HgAsAlSeTe3 (P1) by HSEsol -> bulk modulus 24 GPa